Calculated properties

According to PBEsol, MgCdSn2P2As2 (P1) has an energy of formation of -0.19 eV/atom.

At the optB88-vdW level, Sr4Po3S (#221) shows a bulk modulus of 34 GPa.

At the HSE06 level, Mg4TeO3 (P63mc) shows a theoretical band gap of 3.49 eV.

According to r²SCAN+D3(BJ), ScBrI2 (#12) (at 6 GPa) has a lowest optical phonon at the zone centre (negative if imaginary) of 49.39 cm⁻¹.

At the PET-OMat-S (machine-learned potential) level, BeCd2Hg2Se5 (#119) shows a lowest optical phonon at the zone centre (negative if imaginary) of 16.89 cm⁻¹.

According to PBEsol, Al2TeSe4 (#87) (+1% biaxial strain in the (001) plane) has a lowest optical phonon at the zone centre (negative if imaginary) of 91.91 cm⁻¹, a mean lattice thermal conductivity at 300 K of 4.099 W/(m K), a lattice thermal conductivity across the c axis at 300 K of 3.505 W/(m K), a lattice thermal conductivity along the c axis at 300 K of 5.288 W/(m K) and a mean lattice thermal conductivity at 300 K with a single isotope of each element of 4.205 W/(m K).

According to r²SCAN+rVV10, Co4Ni4AsP3 (#107) has a volume of 11.2 Å³/atom.

At the HSE06 level, SrIrO3 (#74) shows a density of states within about 0.2 eV of the Fermi level of 0.300 states/eV per atom.

According to r²SCAN, GaBP2 (P-4m2) (+1.6% uniaxial strain along [100]) has an energy relative to the unstrained cell of 2.750 meV/atom and a uniaxial stress, positive in tension of 3.437 GPa.

According to r²SCAN, Cs2PoBrCl5 (I4mm) (+3% biaxial strain in the (100) plane, other dimensions held) (remark: without LO-TO splitting) has a top optical phonon of 272 cm-1.

According to MACE-MPA-0 (machine-learned potential), Mo3TiC4 (#65) has a bulk modulus of 338 GPa.

At the LDA level, NaLiH4O2BrI (#6) (at 2 GPa) shows a lowest optical phonon at the zone centre (negative if imaginary) of 67.44 cm⁻¹, a mean electronic relative permittivity of 3.248 and a long-wavelength refractive index (mean over directions) of 1.802.

At the PBEsol level, SrMg2TeO6 (#148) shows a mean electron mass of 0.42 m_e.

At the r²SCAN level, beta1-Cu3Al (+0.75% uniaxial strain along [111]) shows a lowest optical phonon at the zone centre (negative if imaginary) of 158.2 cm⁻¹.

According to PET-MAD-S 1.6 (machine-learned potential), In4P3As (#38) has a mean lattice thermal conductivity at 300 K of 38.95 W/(m K) and a mean lattice thermal conductivity at 300 K with a single isotope of each element of 39.09 W/(m K).

According to LDA, CeFeGe3 (#107) (at 5 GPa) has a theoretical band gap of 0.00 eV. When CeFeGe3 (BaNiSn3 type, I4mm) at ambient pressure is measured, the band gap is 0 eV (a metal, no gap).

According to PBEsol, YSc2Al6 (#191) has an energy of formation of -0.47 eV/atom.

According to WC, Sr2Hg2PAs (#187) has a density of states within about 0.2 eV of the Fermi level of 0.452 states/eV per atom.

At the r²SCAN level, Ga4AlP2As3 (#160) (-1.5% biaxial strain in the (0001) plane) shows a lowest optical phonon at the zone centre (negative if imaginary) of 48.17 cm⁻¹.

At the PBEsol level, Mg2NbCu3 (#123) shows an energy of formation of 0.01 eV/atom.

According to PBEsol, Cu2NiCo (#123) has a volume of 10.9 Å³/atom.

At the HSE06 level, TiSi3C4 (R3m) (at 8 GPa) shows a theoretical smallest direct gap of 2.374 eV.

At the PBEsol level, SrFe2C2 (I4/mmm) shows a density of states within about 0.2 eV of the Fermi level of 0.553 states/eV per atom, a shear modulus (Hill average) of 80.64 GPa, a Young's modulus (Hill average) of 201.7 GPa, an elastic constant C11 of 328.0 GPa, an elastic constant C12 of 102.9 GPa and an elastic constant C13 of 57.65 GPa.

At the r²SCAN level, Sr3AsP (#156) (remark: doubtful: it relaxed to a cell whose proportions differ from the given one's by over 8%) shows an energy of mixing from Sr3P2 and Sr3As2 in the P-3m1 structure of 1.878 meV/atom.